{"formula": "CHN5Te3", "sg": "Cc", "xc": "r²SCAN+D3(BJ)", "remark": "without LO-TO splitting", "highest-frequency Γ mode without LO–TO splitting [cm^-1]": 1986}
{"formula": "ScGe2SbTe5", "sg": "P3m1", "xc": "HSE06 hybrid DFT", "calculated band-gap energy [eV]": 0.7}